First-principles data

When Mg5AsP7 in Cm is calculated with mTASK, the hole mass (harmonic mean over directions) is 0.504 m_e.
When Bi3SbO2Se4 in Cm is calculated with DFT (PBEsol), the hole mass (harmonic mean over directions) is 0.611 m_e, the shear modulus (Hill average) is 20.13 GPa, the Young's modulus (Hill average) is 52.47 GPa, the highest zone-centre vibration of the computed cell is 490.9 cm⁻¹, the Poisson's ratio (Hill average) is 0.304 and the longitudinal speed of sound in a polycrystal is 3.062 km/s.
When Ba2O8SrV2 in R-3m, No. 166 is calculated with DFT (PBEsol), the hole mass (harmonic mean over directions) is 2.468 m_e, the shear modulus (Hill average) is 32.87 GPa, the Young's modulus (Hill average) is 86.97 GPa, the elastic constant C11 is 112.0 GPa, the elastic constant C12 is 53.62 GPa and the elastic constant C13 is 62.17 GPa.
We ran TASK on Cs2HgSe4Si in I-42m, No. 121 (remark: doubtful) and found that its hole mass (harmonic mean over directions) is 2.371 m_e.
When Li4N6SiSnSr3 in Cm, No. 8 is calculated with DFT (r2SCAN) (remark: doubtful), the hole mass (harmonic mean over directions) is 1.183 m_e.
When GeINaO6 in P312, No. 149 is calculated with LAK, the hole mass (harmonic mean over directions) is 4.317 m_e.
When BrCl2I3Li6 in P1, No. 1 is calculated with DFT (r2SCAN), the hole mass (harmonic mean over directions) is 1.182 m_e, the highest zone-centre vibration of the computed cell is 366.3 cm⁻¹ and the energy of mixing from Li3ClI2 and Li3ClBr2 in the Imm2 structure is 3.374 meV/atom.
When In2S3SeZn in Cm, No. 8 is calculated with r2SCAN+D3(BJ)-ATM, the hole mass (harmonic mean over directions) is 0.459 m_e.
We ran DFT (r2SCAN) on Ag2At6InLi3 in P31m, No. 157 and found that its hole mass (harmonic mean over directions) is 1.391 m_e.
We ran DFT (r2SCAN) on AgCNTe in Pnnm, No. 58 and found that its hole mass (harmonic mean over directions) is 0.477 m_e.
When MgSe3TeZn3 in Cm, No. 8 is calculated with DFT (PBEsol), the hole mass (harmonic mean over directions) is 0.270 m_e, the shear modulus (Hill average) is 21.67 GPa, the Young's modulus (Hill average) is 57.42 GPa, the highest zone-centre vibration of the computed cell is 302.6 cm⁻¹, the energy of mixing from Zn4Se3Te and Mg4Se3Te in the Cm structure is 11.34 meV/atom and the Poisson's ratio (Hill average) is 0.325.
When LuO4S3Sc3 in Amm2, No. 38 is calculated with DFT (r2SCAN), the hole mass (harmonic mean over directions) is 0.681 m_e and the highest zone-centre vibration of the computed cell is 604.6 cm⁻¹.
We ran AM05 on Ba3S2Te in P-3m1 and found that its hole mass (harmonic mean over directions) is 0.603 m_e, its shear modulus (Hill average) is 21.90 GPa, its Young's modulus (Hill average) is 55.14 GPa, its elastic constant C11 is 64.90 GPa and its elastic constant C12 is 21.63 GPa.
We ran DFT (r2SCAN) on Ag2Cl6NaSc in R3, No. 146 (remark: doubtful) and found that its hole mass (harmonic mean over directions) is 2.981 m_e.
We ran DFT (PBEsol) on BiCuO2 in C2/m, No. 12 and found that its hole mass (harmonic mean over directions) is 1.712 m_e, its shear modulus (Hill average) is 17.18 GPa, its Young's modulus (Hill average) is 47.27 GPa, its Poisson's ratio (Hill average) is 0.376 and its longitudinal speed of sound in a polycrystal is 3.390 km/s.
We ran DFT (r2SCAN) on Br4I2Li2Te in I4/m, No. 87 and found that its hole mass (harmonic mean over directions) is 0.119 m_e.
We ran DFT (r2SCAN) on Ba2Sr2AsSe2I in P2/m and found that its hole mass (harmonic mean over directions) is 0.560 m_e, its highest zone-centre vibration of the computed cell is 148.7 cm⁻¹ and its energy of mixing from Ba4AsSe2I and Sr4AsSe2I in the P2/m structure is 22.33 meV/atom.
We ran vdW-DF3-opt2 on Br2F4Rb2Se in I4/mmm, No. 139 (remark: doubtful) and found that its hole mass (harmonic mean over directions) is 0.595 m_e.
When Cs2KSc3Te6 in C2/m, No. 12 is calculated with DFT (r2SCAN), the hole mass (harmonic mean over directions) is 0.325 m_e.
We ran DFT (r2SCAN) on Li2Ca2Br5Cl in P1 and found that its hole mass (harmonic mean over directions) is 1.373 m_e, its highest zone-centre vibration of the computed cell is 262.1 cm⁻¹ and its energy of mixing from LiCaCl3 and LiCaBr3 in the R3c structure is 2.921 meV/atom.
When AsLaMgO in P4/nmm, No. 129 is calculated with DFT (LDA) (remark: doubtful), the hole mass (harmonic mean over directions) is 0.429 m_e.
When LiO2RbZn in P3m1, No. 156 is calculated with DFT (PBEsol), the hole mass (harmonic mean over directions) is 1.310 m_e, the shear modulus (Hill average) is 42.63 GPa, the Young's modulus (Hill average) is 107.1 GPa, the elastic constant C11 is 128.9 GPa and the elastic constant C12 is 46.06 GPa.
When As2MgO4 in C2/m, No. 12 is calculated with DFT (r2SCAN), the hole mass (harmonic mean over directions) is 1.790 m_e and the highest zone-centre vibration of the computed cell is 741.5 cm⁻¹.
We ran r2SCAN+rVV10 on S6SnZr2 in C2/m, No. 12 and found that its hole mass (harmonic mean over directions) is 0.920 m_e.
We ran AK13 on Cu2MgSiS4 in I-42m and found that its hole mass (harmonic mean over directions) is 1.092 m_e.
When AlGaIn6P8 in R3m, No. 160 is calculated with DFT (PBEsol), the hole mass (harmonic mean over directions) is 0.185 m_e, the shear modulus (Hill average) is 35.01 GPa, the Young's modulus (Hill average) is 90.10 GPa, the elastic constant C11 is 123.0 GPa and the elastic constant C12 is 46.47 GPa.
When Al5P3Sb2 in R3m is calculated with DFT (PBEsol) (remark: doubtful: the gap is so narrow that the bands may be inverted), the hole mass (harmonic mean over directions) is 0.251 m_e.
We ran MVS on Li2NaInI4 in P2/m and found that its hole mass (harmonic mean over directions) is 0.851 m_e.
We ran DFT (PBEsol) on Ba2Sr2AsBiO in Imm2 and found that its hole mass (harmonic mean over directions) is 0.229 m_e, its shear modulus (Hill average) is 22.03 GPa, its Young's modulus (Hill average) is 55.54 GPa, its highest zone-centre vibration of the computed cell is 313.4 cm⁻¹, its energy of mixing from Sr4AsBiO and Ba4AsBiO in the I4mm structure is 8.866 meV/atom and its Poisson's ratio (Hill average) is 0.261.
When Cd2MgSeTe2 in P3m1, No. 156 is calculated with DFT (r2SCAN), the hole mass (harmonic mean over directions) is 0.295 m_e.
When Ag2GeMgS4 in I-42m, No. 121 is calculated with SCAN, the hole mass (harmonic mean over directions) is 0.496 m_e.
When BaMgO8S2 in R-3, No. 148 is calculated with DFT (PBEsol) (remark: doubtful), the hole mass (harmonic mean over directions) is 2.798 m_e.